We ran LDA on r²SCAN+rVV10 geometries on a free-standing HfO2 slab (parent phase: polar orthorhombic Pca21, orientation: (011), cation layers: 4) (polar axis: c, cell area: 37 Å², adsorbed H2O: 3 per face, H⁺ moved from positive to negative face: 1) (remark: not checked against measurements; some molecules are loosely bound and turn easily; sensitive to the arrangement of H) and found that its E_vac(P+ face) − E_vac(P− face) is -0.22 eV.
We ran r²SCAN with semicore states on a Ga atom (bonded to 4 O at 1.84 to 1.87 Å) in amorphous InGaZnO4 (cooled at 3 K/ps) (defect-free, quenched sample 4) (remark: such values missed their lab check; a learned potential made the glass) and found that its ⁷¹Ga quadrupolar coupling constant C_Q is 18.4 MHz.
We ran PBE0-D3(BJ)//ωB97X-D3(BJ) on the product complex of the gas-phase ligand exchange Co(CH2CHCH2)(CO)3 + AlH3 → CoH(CO)3 + AlH2(CH2CHCH2) (singlet) (remark: not checked against measurements) and found that its H_rel (298 K, separated reactants as zero) is -103.0 kJ mol⁻¹.
When a Ge dangling bond (backed by three Ge) near the interface of Al2O3 on Ge(001) (0.7 Å into the Ge from interface 1, the upper (001) face of Ge against Al2O3, total charge 0, reaction: Ge• + H2O → Ge-OH + H) is calculated with LC-ωPBE (remark: one path at one site in one model; the released atom ends up bonded, not free; the start is hardly a minimum; not checked against measurements), the ΔE‡ (forward) is 0.01 eV and the reaction energy, ΔE is -0.49 eV.